## SiHF2 adsorbed on Si-terminated IrSi(011) (axes b < a < c)
rev-vdW-DF2 results
shortest bond from adsorbate Si to surface Ir: 2.31 Å
shortest bond from adsorbate H to surface Ir: 1.69 Å
longest F-Si bond length within the adsorbate: 1.61 Å
Si-H bond length within the adsorbate: 1.87 Å

## SiSiSi on Ir(111)
rev-vdW-DF2 results
remark: an adsorbate's atoms are at most weakly bonded to each other; some starts fell apart, so it may be short-lived
shortest bond from adsorbate Si to surface Ir: 2.36 Å
Si-Si bond length within the adsorbate: 2.86 Å